{"compound": "La₆Sn₃O₂", "space_group": "I4/mmm, #139", "system": "(001) face", "method": "RPBE", "RPBE adsorption energy of N [eV]": -0.39}